RhCo (space group I41/amd), (110) surface, 5.1 Å film; DFT-HSE06; workfunction: 4.34 eV
NiB4 (space group R-3m); HSE12s; theoretical band-gap energy: 0.00 eV
Cs2LiSb (space group Cmcm); DFT-r2SCAN; conduction-band effective mass: 0.22 m_0
LaRhNiP2 (space group P4/nmm); DFT-r2SCAN; E_f: -1.16 eV atom⁻¹
NiGaO3 (space group R-3); DFT-r2SCAN; Debye temperature from elastic wave velocities: 621.2 K
copper indium sulfide (CuInS2) (space group Pna21), (010) face, 11.6 Å film; HISS; EA: 4.03 eV [lab value: CuInS2 (chalcopyrite, I-42d): electron affinity 4.04 eV]
NbV4Pt5 (space group P4/mmm), Au_Pt defect (site 3 of 3), 10% Au; DFT-PBEsol; near-Fermi-level density of states (DOS, window half-width ≈ 0.4 eV): 0.839 states/eV per atom
Zr4CoNi3 (space group Pmm2), Hf_Zr defect (next to 4 Co and 3 Ni), 1 in 16; DFT-PBEsol; substitution energy E_sub: -0.07 eV
MoPt3Cu2 (space group P4/mmm), (101) face, 10.7 Å film; SevenNet-0 (machine-learned potential); surface energy σ: 1.83 J m⁻²
rhombohedral perovskite lanthanum gallate, Cd_La defect, 1 in 8; DFT-r2SCAN (remark: doubtful); total spin moment ms of the cell: 0.915 μB
TaMo3Se6Te2 (space group P3m1), Sc_Mo defect (site 2 of 3), 1 in 9; r²SCAN+rVV10; a: 3.443 Å; unit cell dimension c: 26.36 Å; average nearest-neighbor distance at the 6-coordinate dopant site: 2.678 Å; atomic volume change ΔΩ/Ω0: 1.638 %
Fe3Co3Pt (space group I4mm); DFT-r2SCAN; near-Fermi-level density of states (DOS, window half-width ≈ 0.4 eV): 0.735 states/eV per atom; degree of spin polarisation around EF: -65.63 %